compound & case & method & remark & result \\
\hline
gaseous SnMe3(nPr) & - & PBE0-D3(BJ) & - & shortest Sn–C bond distance between the central atom and a ligand 2.151 Å; longest Sn–C distance from central atom to ligand 2.164 Å; intrinsic atomic orbital charge on the central Sn 1.16 e; Bader charge of the central Sn atom 1.59 e \\
gaseous Sn(allyl)Me3 & - & PBE0-D3(BJ) & - & shortest Sn–C bond distance between the central atom and a ligand 2.147 Å; longest Sn–C distance from central atom to ligand 3.886 Å; intrinsic atomic orbital charge on the central Sn 1.19 e; Bader charge of the central Sn atom 1.60 e \\
gaseous SnMe3(NMe2)⁻ & doublet, anion of: (dimethylamido)trimethyltin & ωB97X-D3(BJ) & the ion is at best metastable & min. Sn-C distance (centre to ligand) 2.186 Å; center-to-ligand d$_{max}$(Sn–C) 2.284 Å; distance between the tin and nitrogen atoms 2.237 Å; smallest C–Sn–C valence angle 95 deg; largest angle subtended at Sn by two C atoms 102 deg; smallest C–Sn–N bond angle 92 deg \\
gaseous SnMe(CF3)⁺ & doublet, cation of: methyl(trifluoromethyl)tin & ωB97X-D3(BJ) & - & min. Sn-C distance (centre to ligand) 2.131 Å; center-to-ligand d$_{max}$(Sn–C) 2.271 Å; ∠C–Sn–C 112 deg \\
gaseous SnMe3Cl⁺ & doublet, cation of: chlorotrimethyltin & ωB97X-D3(BJ) & - & min. Sn-C distance (centre to ligand) 2.096 Å; center-to-ligand d$_{max}$(Sn–C) 2.494 Å; distance between the tin and chlorine atoms 2.273 Å; smallest C–Sn–C valence angle 98 deg; largest angle subtended at Sn by two C atoms 132 deg; smallest C–Sn–Cl bond angle 94 deg \\
gaseous SnMe3(CF3)⁺ & doublet, cation of: trimethyl(trifluoromethyl)tin & ωB97X-D3(BJ) & - & min. Sn-C distance (centre to ligand) 2.101 Å; center-to-ligand d$_{max}$(Sn–C) 2.725 Å; smallest C–Sn–C valence angle 93 deg; largest angle subtended at Sn by two C atoms 120 deg \\
gaseous SnMe3(SiCl3)⁻ & doublet, anion of: trimethyl(trichlorosilyl)tin & ωB97X-D3(BJ) & - & min. Sn-C distance (centre to ligand) 2.165 Å; center-to-ligand d$_{max}$(Sn–C) 2.171 Å; distance between the tin and silicon atoms 2.645 Å; smallest C–Sn–C valence angle 103 deg; largest angle subtended at Sn by two C atoms 104 deg; smallest C–Sn–Si bond angle 110 deg \\